Calculated properties

We ran optB88-vdW//rev-vdW-DF2 on the reaction Al(Me-amd)Cl* → AlCl* + Me-amd* on Al/Ir-terminated IrAl(110) (Me-amd: N,N'-dimethylacetamidinate) (remark: the same calculation in rev-vdW-DF2 missed its lab check) and found that its activation barrier from the adsorbed reactant is 0.32 eV.
We ran HSE06 on a copper substitutional on silicon (Cu_Si) in zinc-blende Ge₀.₅Si₀.₅ (F4̄3m, no. 216) (remark: less sure for a partly filled d or f shell; a lower state may be missing; a charge may not be stable; this method missed its lab check) and found that its transition level above valence band (+1/0) is 0.02 eV and its transition level below conduction band (+1/0) is 1.07 eV.
When fcc Ir Σ3(112)[11̄0] symmetrical tilt grain boundary with Al solute (area per solute atom of 0.72 nm²) is calculated with r²SCAN (remark: not checked against measurements), the free-surface segregation energy from a substitutional site in bulk Ir (negative if bound) (solute left where the cleavage finds it) is -0.50 eV.
We ran r²SCAN on rs-GaN with 4.17 cation% Sc (σ = 0, single SQS configuration, Ga₄₆Sc₂N₄₈) (remark: the same calculation in r2SCAN+rVV10 missed its lab check) and found that its energy relative to the wurtzite phase is 868.3 meV per formula unit.
We ran CCSD(T)//ωB97X-D3(BJ) on the gas-phase ion-pair dissociation e⁻ + NiCl₂(OH₂) → NiCl(OH₂)⁺ + Cl⁻ + e⁻ (remark: not checked against measurements) and found that its thermochemical threshold energy at 0 K is 7.90 eV.
When the reaction Mg-O + H2O → Mg-OH + H-O of one molecule with one Mg-O bond in CaMgSi₂O₆ glass (at one 1.97 Å bond picked as typical, with the attacked Mg bonded to 6 O, and the leaving O to 1 Si, 1 Mg and 1 Ca at angles of 101° and 129° to the bond) is calculated with r2SCAN+rVV10 (remark: a learned potential made the glass; other bonds change too), the zero-point correction to the energy of the molecule beside the bond before it reacts (relative to the free gas and the empty glass) is 0.12 eV.
When an O vacancy decorated with NH near the interface of amorphous Al₂O₃ on amorphous InGaZnO₄ (distance from interface 2 into the amorphous Al₂O₃: 0.4 Å) is calculated with HSE06 (remark: one site in one model; includes a wider rearrangement of the stack; an unsure charge correction; a lower structure may be missing; the passivant doesn't stay bonded at the defect; not checked against measurements), the binding energy (positive if bound) relative to a free NH radical (charge +2 before and after) is 1.56 eV, the binding energy (positive if bound) relative to a free NH radical (Fermi level at the VBM of amorphous InGaZnO4) is 5.59 eV and the binding energy (positive if bound) relative to a free NH radical (Fermi level at mid-gap of amorphous InGaZnO4) is 2.96 eV.
We ran HSE06 on Cr on Ga's site in InGaZnO4 (P2/m) (Ga and Zn ordered in rows, charge +1, spin 1, about Cs symmetry, nucleus: Zn with 4 O at 1.96 to 2.01 Å, 3.23 Å from the atom with the most spin, mean of 2 alike) (remark: the isotropic part lacks core polarization) and found that its isotropic ⁶⁷Zn hyperfine coupling a is 2.80 MHz and its axial ⁶⁷Zn hyperfine coupling b (A∥ = a + 2b) is 0.21 MHz.
When wurtzite Ga0.75Sc0.25N with La on 12.5% of the cation sites (stress-free, one quasi-random Ga30Sc12La6N48 cell) is calculated with HSE06 (remark: not checked against measurements), the static permittivity perpendicular to c (at fixed strain) is 12.20 and the static permittivity along c (at fixed strain) is 15.65.
When gaseous MoOCl(OtBu) (name: (tert-butoxo)chlorooxomolybdenum) is calculated with PBE0-D3(BJ)//ωB97X-D3(BJ) (remark: the singlet is spin-contaminated, so the true gap may differ much), the electronic energy of the singlet relative to the triplet is 0.23 eV.
When the reaction Si-O + H2O → Si-OH + H-O of one molecule with one Si-O bond in glassy SiO₂ of low density (one typical bond, r = 1.63 Å, θ(Si–O–Si) = 136°, nearest neighbors of attacked Si: 4 O, of leaving O: 2 Si) is calculated with r2SCAN+rVV10 (remark: this method missed its lab check on reaction energies; the glass is a bond-switching model), the free energy of reaction (each gas at 1 bar, 25 °C) is 0.87 eV, the free energy of reaction (each gas at 1 bar, 400 °C) is 1.46 eV and the free energy of reaction (each gas at 1 bar, 900 °C) is 2.19 eV.
We ran optB88-vdW//rev-vdW-DF2 on the TiSi₂(131) surface step CH₃CH₂CH₃(ad) → CH₃CH₂CH₂(ad) + H(ad) (Strukturbericht C54, Si/Ti-terminated, cell edges a < b < c) (remark: not checked against measurements) and found that its reaction energy (each species adsorbed separately) is 0.25 eV.